{"formula": "initially bare Si(100), with buckled dimers (p(2×2)), after adding 13.5 F per nm²", "case": "one impact of a neutral 50 eV Ar atom, incident along the normal, aimed at a point 0.1 Å from the highest Si atom, on a line that passes 1.30 Å from F 0.8 Å above the top and 1.50 Å from F 0.6 Å above the top, slab at 0 K, depths below the host's highest atom, negative above it", "xc": "r²SCAN molecular dynamics", "remark": "one trajectory, not a mean", "slab KE at t = 0.8 fs [eV]": 0.00, "slab KE at t = 5 fs [eV]": 0.00, "slab KE at t = 9.2 fs [eV]": 0.03, "slab KE at t = 13.6 fs [eV]": 0.92, "slab KE at t = 19 fs [eV]": 14.65, "slab KE at t = 20.2 fs [eV]": 21.79}